Simulation summary

At the PBEsol ΔSCF on r²SCAN+rVV10 geometries level, a surface O atom (bonded to H and Zn, and to Al of the adsorbate; donating an H bond to O; 0.1 Å above the adsorbate-free surface's top heavy atom) beside the adsorbed product of the step O-H* + AlCl3 → O-AlCl2* + HCl on ZnO(10$\bar{1}$0) (wurtzite), hydroxylated, with 3.0 terminal OH/nm², 3.0 bridging OH/nm² and 3.0 H$_{2}$O/nm² (θ = 0.75 nm⁻²) (remark: its lab check passed, but had no case like this; the product may have lower forms) shows a core-level O 1s binding energy (from the vacuum level of the adsorbate-free surface, calibrated to one measured line) of 536.26 eV and a core-level O 1s binding-energy shift (relative to the substrate's own line) of 1.22 eV.
According to HSE06 ΔSCF on r²SCAN+rVV10 geometries, a surface O atom (bonded to 3 Hf; 3.9 Å below the adsorbate-free surface's top heavy atom) beside reacted GeCl4 (split into Cl3Ge (on O) and Cl (on Hf)) on non-crystalline HfO$_{2}$ carrying 6.7 OH per nm² of surface (θ = 0.84 nm⁻²) (remark: its lab check passed, but had no case like this; one small patch, and a learned potential made the glass; other products may be lower) has a core-level O 1s binding energy (from the vacuum level of the adsorbate-free surface, calibrated to one measured line) of 534.17 eV and a core-level O 1s binding-energy shift (relative to the substrate's own line) of -0.18 eV.
According to PBEsol ΔSCF on r²SCAN+rVV10 geometries, a surface O atom (bonded to C and Si, and to Al of the adsorbate; 0.9 Å below the adsorbate-free surface's top heavy atom) beside reacted AlCl3 (split into AlCl2 (on O) and CH3Cl (with CH3 from the slab, with no bond to the surface)) on α-cristobalite SiO$_{2}$(101) surface with 4.9 OCH$_{3}$ groups per nm² (θ = 0.61 nm⁻²) (remark: its lab check passed, but had no case like this; other products may be lower) has a core-level O 1s binding energy (from the vacuum level of the adsorbate-free surface, calibrated to one measured line) of 538.86 eV and a core-level O 1s binding-energy shift (relative to the substrate's own line) of 1.99 eV.